(100) CaCN$_{2}$ surface (#62), terminated by N over Ca, from the bulk band edges by HSE06 -> conduction band minimum below the vacuum level 0.36 eV
(100) In$_{2}$W$_{3}$O$_{12}$ surface (#60), terminated by O over O and WO, from the bulk band edges by r²SCAN -> IP 8.81 eV
Ti$_{5}$Te (#65) by r²SCAN -> Fermi-level density of states g(E$_{F}$) in the presence of SOC 0.75 per eV per atom
Ru$_{2}$Si$_{3}$ (#60), B$_\text{Si}$ center, 8d (0.18, 0.06, 0.59), at the defect's most favourable chemical potentials by r2SCAN with HSE06 band edges -> defect formation energy at the valence band maximum (q = 0) 1.56 eV, defect formation energy at the valence band maximum (q = -1) 1.56 eV